Computed values

In5Sn3 [P4/mmm], neutral In vacancy (site 3 of 3), 32-atom cell by r²SCAN -> average outward displacement of the defect's nearest neighbors -0.117 Å, largest atomic shift in the host crystal 0.380 Å
Ga4Al4N7P [Cm, monoclinic], neutral Al monovacancy (site 2 of 4), 32-site supercell by r²SCAN (remark: doubtful: a label or description may not fit the structure that was computed) -> average outward displacement of the defect's nearest neighbors -0.002 Å, largest atomic shift in the host crystal 2.837 Å
Ca2Pd6As3 [P31m], neutral Ca-on-Pd antisite (10-fold site), 33-atom cell by r²SCAN -> average outward displacement of the defect's nearest neighbors 0.124 Å, largest atomic shift in the host crystal 0.387 Å
U3As4 [I-43d, cubic], neutral U monovacancy, 28-site supercell by PBEsol -> average outward displacement of the defect's nearest neighbors 0.004 Å, largest atomic shift in the host crystal 0.096 Å
AuAg12Sn3 [Amm2, orthorhombic], neutral Sn antisite on the Ag site (site 6 of 7), 32-site supercell by r²SCAN -> average outward displacement of the defect's nearest neighbors 0.047 Å, largest atomic shift in the host crystal 0.124 Å
In3Ga3As2Sb4 [Cm, monoclinic], neutral As monovacancy (next to 3 Ga and 1 In), 36-site supercell by r²SCAN -> average outward displacement of the defect's nearest neighbors -0.282 Å, largest atomic shift in the host crystal 1.761 Å
Mg2PdGa8 [P4/mmm], neutral Mg vacancy, 33-atom cell by r²SCAN -> average outward displacement of the defect's nearest neighbors -0.124 Å, largest atomic shift in the host crystal 0.196 Å
MnSn2SbO8 [Cmmm, orthorhombic], neutral Sb antisite on the Sn site, 24-site supercell by r²SCAN -> average outward displacement of the defect's nearest neighbors -0.062 Å, largest atomic shift in the host crystal 0.090 Å
ordered Sn0.5Ge0.125Si0.375 [Amm2, orthorhombic], neutral Ge antisite on the Si site (next to 2 Si and 2 Sn), 32-site supercell by r²SCAN -> average outward displacement of the defect's nearest neighbors 0.039 Å, largest atomic shift in the host crystal 0.041 Å
nickel disilicide (NiSi2) [I4/mmm, tetragonal], neutral Ni antisite on the Si site, -0.75% biaxial strain in the (001) plane, 24-atom supercell by PBEsol -> average outward displacement of the defect's nearest neighbors 0.098 Å, largest atomic shift in the host crystal 0.122 Å
CuSn2GaO4 [C2/m, monoclinic], neutral O monovacancy (next to 1 Cu, 2 Ga and 1 Sn), 32-site supercell by r²SCAN -> average outward displacement of the defect's nearest neighbors 0.016 Å, largest atomic shift in the host crystal 0.623 Å
YSc4In3N8 [P2/m], neutral Sc vacancy (site 2 of 2), 32-atom cell by r²SCAN -> average outward displacement of the defect's nearest neighbors 0.170 Å, largest atomic shift in the host crystal 0.224 Å
CaNiSi3 [I4mm, tetragonal], neutral Ni monovacancy, 25-site supercell by r²SCAN -> average outward displacement of the defect's nearest neighbors -0.013 Å, largest atomic shift in the host crystal 0.203 Å
CaScHf2N4 [Imma, orthorhombic], neutral Hf antisite on the Sc site, 32-site supercell by r²SCAN -> average outward displacement of the defect's nearest neighbors -0.034 Å, largest atomic shift in the host crystal 0.046 Å
ScZrIrAg [F-43m, cubic], neutral Zr antisite on the Ag site, 32-site supercell by r²SCAN -> average outward displacement of the defect's nearest neighbors 0.012 Å, largest atomic shift in the host crystal 0.048 Å
VIrCoGa [F-43m, cubic], neutral vanadium monovacancy, 32-site supercell by r²SCAN -> average outward displacement of the defect's nearest neighbors 0.062 Å, largest atomic shift in the host crystal 0.088 Å